Computed values

Task: estimate the r2SCAN result for LiAg2Ge (Fm-3m).
Answer: r.m.s. velocity on the Fermi surface 10.98 10⁵ m/s, a-axis plasma frequency 6.81 eV, ωp,b 6.81 eV and ħω_p,c 6.81 eV

Task: estimate the r2SCAN result for Tm5S7 (C2/m).
Answer: r.m.s. velocity on the Fermi surface 6.31 10⁵ m/s and intermediate plasma frequency ωp normalized to the smallest ωp 1.7

Task: estimate the r2SCAN result for Sn2GeAs2 (R-3m).
Answer: r.m.s. velocity on the Fermi surface 9.45 10⁵ m/s, a-axis plasma frequency 4.85 eV, ωp,b 4.85 eV and ħω_p,c 5.86 eV

Q: What does r2SCAN give for AlB2-type TaB2 (P6/mmm)?
A: The r.m.s. velocity on the Fermi surface is 9.96 10⁵ m/s, the a-axis plasma frequency is 9.35 eV, the ωp,b is 9.35 eV and the ħω_p,c is 9.64 eV.

Task: estimate the r2SCAN result for Mo2Tc (I4/mmm).
Answer: r.m.s. velocity on the Fermi surface 7.01 10⁵ m/s

Q: What does r2SCAN give for ZrCr2 (I4_1/amd)?
A: The r.m.s. velocity on the Fermi surface is 2.53 10⁵ m/s, the a-axis plasma frequency is 2.64 eV, the ωp,b is 2.64 eV and the ħω_p,c is 2.93 eV.

Task: estimate the r2SCAN result for Nb3S4 (P6_3/m).
Answer: r.m.s. velocity on the Fermi surface 2.04 10⁵ m/s

Q: What does r2SCAN give for CsHgZnF6 (P4_2/mmc)?
A: The r.m.s. velocity on the Fermi surface is 3.73 10⁵ m/s, the a-axis plasma frequency is 2.65 eV, the ωp,b is 2.65 eV and the ħω_p,c is 2.51 eV.

Q: What does r2SCAN give for Mg2IrSn (P6_3/mmc)?
A: The r.m.s. velocity on the Fermi surface is 6.59 10⁵ m/s, the a-axis plasma frequency is 5.67 eV, the ωp,b is 5.67 eV and the ħω_p,c is 2.39 eV.

Q: What does r2SCAN give for Ti6In2N (I4/mmm)?
A: The r.m.s. velocity on the Fermi surface is 2.34 10⁵ m/s, the a-axis plasma frequency is 2.17 eV, the ωp,b is 2.17 eV and the ħω_p,c is 2.13 eV.

Q: What does r2SCAN give for Sc3Ir (Cmcm)?
A: The r.m.s. velocity on the Fermi surface is 2.40 10⁵ m/s, the a-axis plasma frequency is 3.31 eV, the ωp,b is 1.72 eV and the ħω_p,c is 2.44 eV.

Q: What does r2SCAN give for Mo2S (P4/nmm)?
A: The r.m.s. velocity on the Fermi surface is 4.89 10⁵ m/s.

Task: estimate the r2SCAN result for NaSn2As2 (R-3m).
Answer: r.m.s. velocity on the Fermi surface 4.72 10⁵ m/s, a-axis plasma frequency 2.98 eV, ωp,b 2.98 eV and ħω_p,c 1.94 eV

Q: What does r2SCAN give for CuPdTe (Pnma)?
A: The r.m.s. velocity on the Fermi surface is 4.49 10⁵ m/s, the a-axis plasma frequency is 3.58 eV, the ωp,b is 4.43 eV and the ħω_p,c is 3.51 eV.

Task: estimate the r2SCAN result for NbNiH3 (Cmcm).
Answer: r.m.s. velocity on the Fermi surface 3.29 10⁵ m/s, a-axis plasma frequency 3.04 eV, ωp,b 2.99 eV and ħω_p,c 3.55 eV

Q: What does r2SCAN give for RbK4Ba (P-3m1)?
A: The r.m.s. velocity on the Fermi surface is 6.04 10⁵ m/s, the a-axis plasma frequency is 3.49 eV, the ωp,b is 3.49 eV and the ħω_p,c is 1.17 eV.